formula, symmetry, system, method, remark, F adsorption energy (r2SCAN) [eV]
HfTaC2, R-3m, (10-14) surface, r2SCAN, -, -1.466
CoGa2Gd, "Cmcm, no. 63", (100) surface plane, r2SCAN, -, -2.67
Ta4Fe3, P6/mmm, (0001) surface, r2SCAN, -, -2.563
TaCuAl, Amm2, -, r2SCAN, -, -2.19
Fe3Pd4, "C2/m, no. 12", (31-1) surface plane, r2SCAN, -, -0.978
Co3GaZr2, "P63/mmc, no. 194", "(10-10) surface plane, slab: large", r2SCAN, -, -2.48
Zr8C2O, C2/m, "(100) surface, slab: large", r2SCAN, -, -2.784
ReSiTa, "P-62m, no. 189", (11-21) surface plane, r2SCAN, -, -1.857
HfN2Zr3, "P-3m1, no. 164", "(0001) surface plane, slab: large", r2SCAN, -, -3.004
Au8Cu4Y, "I4/mmm, no. 139", (110) surface plane, r2SCAN, -, -0.105
HfSi2Zr2, "P4/mbm, no. 127", "(310) surface plane, slab: large", r2SCAN, -, -3.222
B6Co20Mn3, "Fm-3m, no. 225", "(110) surface plane, slab: large", r2SCAN, -, -1.464
Ge3Hf3Ta2, "P63/mcm, no. 193", -, r2SCAN, -, -2.612
Al2Fe3Si4, "Cmcm, no. 63", -, r2SCAN, −2.22 eV on another face, -1.758
HfAl2Ge, I-4m2, "(112) surface, slab: large", r2SCAN, -, -2.246
L10 FeNi, -, (101) surface plane, r2SCAN, -, -1.09